Calculated properties

Formula	Space group	System	Method	Volume [Å³ per atom]
MnB2GeO6	R-3	AFM, alternating (10-11) planes	HSE06	9